Be + Sn system (two neutral atoms in free space), lowest-energy state found, with respect to the isolated atoms
functional: scalar-relativistic Hartree-Fock
remark: not checked against measurements
pair potential V(r) at r = 0.9 Å: 66.75 eV
pair potential V(r) at r = 1 Å: 44.50 eV
pair potential V(r) at r = 1.1 Å: 30.62 eV
pair potential V(r) at r = 1.2 Å: 21.52 eV
pair potential V(r) at r = 1.3 Å: 15.30 eV
pair potential V(r) at r = 1.4 Å: 10.91 eV

P + Bi system (two neutral atoms in free space), lowest-energy state found, with respect to the isolated atoms
functional: scalar-relativistic Hartree-Fock
remark: not checked against measurements
pair potential V(r) at r = 0.7 Å: 636.4 eV
pair potential V(r) at r = 0.8 Å: 390.8 eV
pair potential V(r) at r = 0.9 Å: 245.3 eV

an isolated pair of neutral Na and K atoms, lowest electronic state found, relative to the separate atoms
functional: scalar-relativistic LDA
remark: not checked against measurements
pair potential V(r) at r = 1.5 Å: 9.132 eV
pair potential V(r) at r = 1.6 Å: 6.209 eV
pair potential V(r) at r = 1.8 Å: 2.912 eV
pair potential V(r) at r = 2 Å: 1.345 eV
pair potential V(r) at r = 2.2 Å: 0.509 eV
pair potential V(r) at r = 2.4 Å: -0.001 eV

Hf + Pt system (two neutral atoms in free space), lowest-energy state found, with respect to the isolated atoms
functional: scalar-relativistic CCSD(T)
remark: not checked against measurements; lacks spin-orbit coupling, which matters here
pair potential V(r) at r = 1.8 Å: -0.645 eV
pair potential V(r) at r = 2 Å: -4.620 eV

an isolated pair of neutral Cu and Pd atoms, lowest electronic state found, relative to the separate atoms
functional: scalar-relativistic LDA
remark: not checked against measurements
pair potential V(r) at r = 2.2 Å: -2.354 eV

Re + Au system (two neutral atoms in free space), lowest-energy state found, with respect to the isolated atoms
functional: scalar-relativistic Hartree-Fock
remark: not checked against measurements; lacks spin-orbit coupling, which matters here
pair potential V(r) at r = 1.1 Å: 200.8 eV
pair potential V(r) at r = 1.2 Å: 127.8 eV
pair potential V(r) at r = 1.3 Å: 82.94 eV
pair potential V(r) at r = 1.4 Å: 54.98 eV
pair potential V(r) at r = 1.5 Å: 37.20 eV
pair potential V(r) at r = 1.6 Å: 25.10 eV

Na + Xe system (two neutral atoms in free space), lowest-energy state found, with respect to the isolated atoms
functional: scalar-relativistic r2SCAN
remark: not checked against measurements
pair potential V(r) at r = 0.2 Å: 10457.8 eV
pair potential V(r) at r = 0.25 Å: 6451.8 eV
pair potential V(r) at r = 0.3 Å: 4294.5 eV
pair potential V(r) at r = 0.4 Å: 2127.8 eV
pair potential V(r) at r = 0.45 Å: 1540.5 eV
pair potential V(r) at r = 0.5 Å: 1143.2 eV

Be + K system (two neutral atoms in free space), lowest-energy state found, with respect to the isolated atoms
functional: scalar-relativistic LDA
remark: not checked against measurements
pair potential V(r) at r = 0.07 Å: 9805.6 eV
pair potential V(r) at r = 0.1 Å: 5823.1 eV
pair potential V(r) at r = 0.125 Å: 4108.4 eV
pair potential V(r) at r = 0.15 Å: 3054.3 eV
pair potential V(r) at r = 0.2 Å: 1866.1 eV
pair potential V(r) at r = 0.25 Å: 1223.3 eV